Cu$_6$PtZn (#123), neutral vacancy on the Pt sublattice, calculated in a cell of 32 atoms | r2SCAN meta-GGA | density of states N(E) averaged over approximately E$_F$ ± 0.4 eV: 0.310 states/eV per atom
Al$_8$LaMg$_3$ (#143), neutral Mg on the Al site (site 2 of 4), calculated in a cell of 36 atoms | r2SCAN+SOC | density of states N(E) averaged over approximately E$_F$ ± 0.4 eV: 0.405 states/eV per atom
GaMg$_2$Rh (#194), Ga-site Pb, site fraction 1/8 | GAM | density of states N(E) averaged over approximately E$_F$ ± 0.4 eV: 0.503 states/eV per atom
Cu$_3$GeLa$_2$ (#69), neutral Ge on the Cu site (site 2 of 2), calculated in a cell of 36 atoms | r2SCAN+SOC | density of states N(E) averaged over approximately E$_F$ ± 0.4 eV: 0.594 states/eV per atom